Computed values

Al5As3S3 in Pmm2, substitutional Mn on the Al site, Wyckoff position 2h (0.5, 0.18, 0.5)
functional: r²SCAN with HSE06 band edges
emission width at 300 K (electron capture at charge 0): 0.27 eV

CsSbH2Cl8 in P-1, Mo on Sb's site
functional: r²SCAN+rVV10 with HSE06 band edges
emission width at 300 K (electron capture at charge +1): 0.41 eV

MgBeS2 in I-42d, S vacancy
functional: r²SCAN with HSE06 band edges
emission width at 300 K (hole capture at charge +1): 0.65 eV

orthorhombic iron diselenide, Fe-site vacancy
functional: r²SCAN with HSE06 band edges
remark: further charges may be stable
emission width at 300 K (electron capture at charge 0): 0.20 eV

zinc bromide (ZnBr2) in I41/acd, substitutional Cu on the Zn site
functional: r²SCAN+rVV10 with HSE06 band edges
emission width at 300 K (electron capture at charge 0): 0.32 eV

Mg3ZnSe4 in P-43m, Se antisite on the Zn site
functional: r²SCAN+rVV10 with HSE06 band edges
emission width at 300 K (hole capture at charge -1): 0.56 eV

Suzuki phase Na6CdCl8, Cd-site vacancy
functional: r²SCAN with HSE06 band edges
emission width at 300 K (electron capture at charge -1): 0.75 eV

delafossite AgScO2 in R-3m, Sc vacancy
functional: r²SCAN with HSE06 band edges
remark: further charges may be stable
emission width at 300 K (electron capture at charge -2): 0.45 eV

CsSmSiS4 in P212121, substitutional N on the S site, at (0.11, 0.25, 0.85), Wyckoff 4a
functional: r²SCAN+rVV10 with HSE06 band edges
emission width at 300 K (electron capture at charge 0): 0.53 eV

tricalcium tungstate (Ca3WO6) in R-3, substitutional Cl on the O site, Wyckoff site 18f, x = 0.03, y = 0.19, z = 0.4
functional: r²SCAN with HSE06 band edges
remark: further charges may be stable
emission width at 300 K (hole capture at charge 0): 0.67 eV

kyanite-type Al2GeO5 in P-1, N on O's site, site 2i at 0.25 0.51 0.73
functional: r²SCAN with HSE06 band edges
remark: further charges may be stable
emission width at 300 K (hole capture at charge -1): 0.73 eV

skutterudite Rh2Ge3Se3, Rh-site vacancy, Wyckoff site 18f, x = 0.0, y = 0.5, z = 0.25
functional: r²SCAN with HSE06 band edges
emission width at 300 K (electron capture at charge -1): 0.19 eV

Au2(SeO3)2(SeO4) in Cmc21, substitutional Co on the Au site
functional: r²SCAN+rVV10 with HSE06 band edges
emission width at 300 K (electron capture at charge +1): 0.42 eV

GeIrSe in P21, substitutional Br on the Se site, at (0.34, 0.26, 0.94), Wyckoff 2a
functional: r²SCAN with HSE06 band edges
emission width at 300 K (hole capture at charge 0): 0.24 eV

Sr3TeS2 in Immm, S-site vacancy
functional: r²SCAN+rVV10 with HSE06 band edges
remark: further charges may be stable
emission width at 300 K (electron capture at charge +2): 0.39 eV

BiScO3 in C2/c, Sn on Bi's site
functional: r²SCAN with HSE06 band edges
emission width at 300 K (hole capture at charge -1): 0.60 eV